Simulation summary

vdW-DF-C09 run on TaIrAl2 (I-4m2) (remark: doubtful: it includes the strain energy of another functional's geometry) finished: formation energy = -0.45 eV per atom
DFT (r2SCAN) run on BaZrTe3 (P63/mmc) (remark: doubtful: it includes the strain energy of another functional's geometry) finished: formation energy = -1.39 eV per atom
DFT (PBE) run on CsLaS2 (R-3m), ε_biax = +1% in the (0001) plane finished: calculated smallest direct gap = 2.688 eV
DFT (r2SCAN) run on thortveitite-type Mg2As2O7 (C2/m) finished: calculated band gap = 3.91 eV